Calculated properties

Calculations on a $\mathrm{In_{Hf}}$ center in monoclinic HfO$_{2}$ in P2$_{1}$/c (charge -1, atom: Hf with 7 O at 1.99 to 2.27 Å, 3.9 Å from the defect) with HSE06 ΔSCF on r2SCAN geometries (remark: such values missed their lab check, which had only other elements; the frozen core may make Hf's shifts 10 to 20% too large) yield a ΔE$_{B}$(Hf 4f) relative to the perfect crystal of -0.31 eV. With r2SCAN meta-GGA, we obtain for wurtzite GaN with Lu on 33.3% of the cation sites ((0001) film at -1% biaxial strain, one quasi-random Ga32Lu16N48 cell) (remark: not checked against measurements) a static k value perpendicular to the c-axis at fixed strain of 10.31 and a static k value along c at fixed strain of 12.41. With r2SCAN ΔSCF on r2SCAN+rVV10 geometries, we obtain for an I atom (bonded to Si, and to Ir of the surface; one of 2 alike) of intact adsorbed SiH2I2 on bare Ir(111) (coverage 0.98 per nm²) (remark: its lab check passed, but had no case like this; at best metastable, as a reacted form is lower) an I 3d5/2 binding energy (referenced to the Fermi level, calibrated to one measured line) of 620.53 eV. With HSE06 ΔSCF, we obtain for an O atom (bonded to 2 Si at 1.70 to 1.74 Å and 1 Hf at 2.27 Å; 3.7 Å from the defect's centre; 0.1 Å into the amorphous HfO2 from the interface) at an O vacancy (charge +2; 3.1 Å into the amorphous SiO2 from the interface) in a stack of amorphous HfO2 on amorphous SiO2 (remark: atoms' shifts narrowly missed their lab check; one small model of the interface; includes a wider rearrangement of the stack) an O 1s chemical shift from the average binding energy in the bulk-like region of the amorphous HfO$_{2}$ in the absence of the defect of 2.66 eV. With CCSD(T)//ωB97X-D3(BJ), we obtain for gaseous AlCl3(CO) (name: carbonyltrichloroaluminium) (remark: not checked against measurements) a VIE of 11.61 eV, an adiabatic ionization potential of 10.96 eV, an electron affinity at the fixed neutral geometry of 0.23 eV, an EA (adiabatic) of 1.53 eV and a vertical detachment energy of the anion of 2.61 eV. Calculations on an O vacancy (charge +1; the missing O was bonded to 1 In, 1 Ga and 1 Zn; nearest metals Ga at 1.9 Å, In at 2.1 Å, Zn at 2.7 Å, Zn at 2.8 Å and Zn at 3.4 Å) in amorphous InGaZnO$_{4}$ with a low mass density of 5.53 g cm⁻³ with LAK on r2SCAN geometries (remark: not checked against measurements; a learned potential made the glass; it may ionize in a larger cell; this form is never the stable one in HSE06) yield a standard deviation of the full EPR spectrum due to In, Ga and H hyperfine splittings of 96.7 mT, a standard deviation of the full EPR spectrum due to In, Ga and H hyperfine splittings excluding the largest-contributing nucleus of 42.9 mT and a spin-density participation ratio normalised to a cell of about 170 atoms of 0.064. Calculations on Al vacancy in Al3Ta in I4/mmm (D022 structure) with RPBE + transition-state theory with r2SCAN vibrations (remark: the same calculation in r2SCAN missed its lab check on diffusion in compounds) yield a log10 of the defect diffusion coefficient along the c axis in cm²/s at 300 °C of -11.8. Calculations on $\mathrm{Vac_{In}}$–$\mathrm{Vac_{P}}$ in zinc-blende InP in F$\bar{4}$3m (charge -1, spin 1/2, about C3v symmetry, nucleus: P with 4 In at 2.53 to 2.61 Å, 2.53 Å from the atom with the most spin, mean of 6 alike) with HSE06 hybrid DFT (remark: this charge is never the stable one; the isotropic part lacks core polarization) yield an isotropic hfcc a(³¹P) of 12.8 MHz and a ³¹P dipolar HFC A$_{dip}$ (A∥ = A$_{iso}$ + 2A_dip) of 5.61 MHz. Calculations on gaseous MoBr5⁻ (anion of: molybdenum pentabromide) with ωB97M-V//ωB97X-D3(BJ) yield a spin multiplicity of the ground state of 3. Calculations on Cl substituting for Al at the coincidence interface of Al3Sc(111) with N-terminated WC-type TaN(0001) (one solute atom per 0.87 nm², matched at 1:4 surface cells, rotated by 0°, TaN strained by -1.6% and -1.6%) with r2SCAN meta-GGA (remark: not checked against measurements; an idealized interface, with no sites tried inside the TaN; the fracture surfaces are metastable; the conductor would break within itself first) yield a surface segregation energy from a substitutional site in bulk Al$_{3}$Sc to the TaN fracture surface (negative if favorable) of -3.83 eV. With ωB97M-V/SMD//B3LYP-D4, we obtain for the aqueous cleavage of the Ga-O bond of [Ga(OH)3-OSi(OH)3]⁻ (a cluster model of a silicate of Ga) by HF with H3O⁺ (3 further explicit waters, etchant at 1 mol/L, its parts already together, a path on which the metal first binds the new group) (remark: this method missed its lab check; includes the metal's uptake of water; the metal may hold too few waters; forms with a further bridge, which can be much lower, were left out) an electronic energy of the entrance-channel complex relative to the separated-reactant asymptote of -125.2 kJ mol⁻¹, an electronic energy of transition state 1 (gallium–fluorine bond formation) referenced to the infinitely separated reactants of -101.2 kJ mol⁻¹, an E$_{el}$(INT1, bond intact, new non-water group on the metal) − E$_{el}$(separated reactants) of -150.3 kJ mol⁻¹, a ΔE$_{elec}$ of the H-transfer transition state TS2 vs. separated reactants of -115.7 kJ mol⁻¹, a ΔE$_{elec}$ (separated reactants → Int2, bond intact, new metal-bound group other than H2O) of -122.2 kJ mol⁻¹ and an electronic energy of the third transition state (Ga–O bond breaking) with respect to the separated reactants of -114.0 kJ mol⁻¹. With HSE06 hybrid DFT, we obtain for $\mathrm{Ti_{Ga}}$–$\mathrm{O_{i}}$ in β-Ga$_{2}$O$_{3}$ (lowest-energy configuration for each charge state) (remark: the pair may not be bound; the supercell may bias an open shell's anisotropy; not checked against measurements) a strain derivative of the defect formation energy, dE_f/dε, for biaxial tension in the (001) plane, q = +2, E$_{F}$ at the VBM of -130 meV/% and a strain derivative of the defect formation energy under uniaxial tension along [100], charge state +2, Fermi level at the VBM of -1 meV/%. With r2SCAN+rVV10, we obtain for the reaction [C5H14NSi]* + TaCl5 → Cl* + [C5H14NSi]TaCl4* at a full inhibitor layer of (dimethylamino)trimethylsilane (bound by SiMe3(NMe2) → SiC5H14N* + ½ H2; 2.0 per nm²) on bare Mo(110) (1.54 nm² cell) (remark: not checked against measurements) an energy of the adsorbed products relative to the separated reactants of -3.07 eV. With DD-RSH-CAM, we obtain for a $\mathrm{Mn_{Al}}$ center in InAl$_{7}$N$_{8}$ in Cm (ordered-alloy cell, site 4b, N coordination number 4, mean interatomic distance to these N atoms 1.90 Å) (remark: less sure for a partly filled d or f shell; this method missed its lab check) a transition level ε(+1/0) measured from the VBM of 1.00 eV, a transition level ε(+1/0) measured down from the CBM of 4.22 eV, a transition level ε(0/-1) measured from the VBM of 2.22 eV and a transition level ε(0/-1) measured down from the CBM of 3.01 eV. With r2SCAN meta-GGA, we obtain for Gd/Ta co-substituted Pca2₁ Hf$_{0.5}$Zr$_{0.5}$O$_{2}$ (Gd on 12.5% of cation sites, Ta on 12.5% of cation sites) (zero stress, one Hf$_{12}$Zr$_{12}$Gd$_{4}$Ta$_{4}$O$_{64}$ special quasirandom structure (SQS)) (remark: not checked against measurements; 4f levels left out) a computed band gap (counting any defect levels) of 4.09 eV. With ωB97M(2)//PBE0-D3(BJ), we obtain for gaseous [NiI2]2 (remark: a ground state's spin is unsure) an energy of the quintet relative to the singlet of 20.3 kJ/mol.